PtAlW2 in Pmmm was studied in LAK (remark: doubtful: it includes the strain energy of another functional's geometry), where its heat of formation equals -0.12 eV/atom.

MnCo4Fe in P6/mmm was studied in HSE06 (remark: doubtful: it includes the strain energy of another functional's geometry), where its heat of formation equals 0.14 eV/atom.

ScInPbI6 in P312 was studied in PBEsol, where its heat of formation equals -1.03 eV/atom.

Within r2SCAN, Ga5CoLa3 in P-62m is found to have a heat of formation of -0.57 eV/atom.